DFT-PBEsol gives the (11-20) surface plane of AuInSb2 (space group P3m1) (6.4-Å-thick slab) an EA of 4.64 eV.